## VCrRuGa [F-43m], (110) surface, 8.4 Å film
PET-OMat-S (machine-learned potential) results
surface energy γ: 2.0 J m-2

## (001) tetragonal BaPt4Si4 surface [I4/m], slab thickness = 4.6 Å
MACE-MPA-0 (machine-learned potential) results
surface energy γ: 0.9 J m-2

## CaH2PbO2Br2 [Cm], (010) surface, 7.8 Å film
GGA-PBEsol results
surface energy γ: 0.4 J m-2

## (10-10) hexagonal CaVGe3 surface [P63/mmc], slab thickness = 15.9 Å
DFT-LDA results
remark: doubtful: it includes the strain energy of another functional's geometry
surface energy γ: 1.2 J m-2

## Mn2ZnO6 [P-31m], (10-10) surface, 12.4 Å film
GGA-PBEsol results
surface energy γ: 0.3 J m-2

## (11-20) trigonal KNaCd2Sb2 surface [P-3m1], slab thickness = 4.8 Å
DFT-LDA results
remark: doubtful: it includes the strain energy of another functional's geometry
surface energy γ: 0.4 J m-2

## (100) tetragonal LaPtInGa2 surface [P4/nmm], slab thickness = 6.6 Å
PET-MAD-S 1.6 (machine-learned potential) results
surface energy γ: 1.1 J m-2

## (010) orthorhombic Y6Rh5Pd surface [Cmmm], slab thickness = 21.5 Å
PET-OMat-S (machine-learned potential) results
surface energy γ: 1.1 J m-2

## (110) tetragonal InGaSb2 surface [I-42d], slab thickness = 11.2 Å
MS-PBEl results
remark: doubtful: it includes the strain energy of another functional's geometry
surface energy γ: 0.4 J m-2

## (110) triclinic Na3LiWO5 surface [P-1], slab thickness = 8.7 Å
GGA-PBEsol results
surface energy γ: 0.5 J m-2

## (010) monoclinic Au2SnBi2 surface [P21/m], slab thickness = 6.5 Å
r²SCAN results
surface energy γ: 0.4 J m-2

## (11-20) hexagonal gallium phosphide surface, slab thickness = 7.7 Å
PET-OMAD-S+D3(BJ) (machine-learned potential) results
surface energy γ: 1.1 J m-2
experimental value: GaP (F-43m): surface energy 2.6 J/m² (single crystal, (100) face, indentation bend fracture)

## (110) tetragonal Ta3W4Cr surface [P4/mmm], slab thickness = 11.1 Å
DFT-LDA results
remark: doubtful: it includes the strain energy of another functional's geometry
surface energy γ: 3.5 J m-2

## (110) monoclinic La2AuP2O surface [C2/m], slab thickness = 11.9 Å
vdW-DF-C09 results
remark: doubtful: it includes the strain energy of another functional's geometry
surface energy γ: 1.4 J m-2

## (001) tetragonal BaCrS2 surface [P4/nmm], slab thickness = 9.0 Å
r²SCAN results
surface energy γ: 0.4 J m-2

## RuPt [P4/mmm], (110) surface, 9.5 Å film
GGA-PBEsol results
surface energy γ: 2.8 J m-2

## (11-20) hexagonal Sc4C2SbTe surface [P-6m2], slab thickness = 5.2 Å
PET-MAD-S 1.6 (machine-learned potential) results
surface energy γ: 1.4 J m-2

## (100) monoclinic Co3Ag2Al surface [C2/m], slab thickness = 16.2 Å
GGA-PBEsol results
remark: doubtful: the cells may differ in a second way, such as a distortion that only some of them made, so their differences needn't come from the stated change
surface energy γ: 1.8 J m-2

## Ti3Mo [Imma], (110) surface, 9.0 Å film
optB88-vdW results
remark: doubtful: it includes the strain energy of another functional's geometry
surface energy γ: 2.1 J m-2

## (11-20) rhombohedral Cu3Al4 surface [R-3m], slab thickness = 4.2 Å
PET-OMat-S (machine-learned potential) results
surface energy γ: 1.2 J m-2

## Fe5Co3PdNi [P4mm], (110) surface, 7.6 Å film
GGA-PBEsol results
remark: doubtful
surface energy γ: 2.5 J m-2

## (110) monoclinic Ba2Hf3O8 surface [C2/m], slab thickness = 5.7 Å
TM results
remark: doubtful: it includes the strain energy of another functional's geometry
surface energy γ: 1.0 J m-2

## (311) fluorite-type platinum dialuminide surface [Fm-3m], slab thickness = 14.2 Å
r²SCAN results
surface energy γ: 1.8 J m-2

## Co4Ni3 [Immm], (100) surface, 6.1 Å film
r²SCAN results
surface energy γ: 2.5 J m-2